Calculated properties

Measurements on undoped CaF2 (Fm-3m) find a band gap of 12.6 eV. We ran r2SCAN+D3(BJ)-ATM on a neutral Ca vacancy in calcium difluoride in Fm-3m (24-atom supercell) and found that its calculated max. energy gap near EF is 8.063 eV and its calculated energy of the lowest unoccupied state relative to the highest occupied state is 0.000 eV.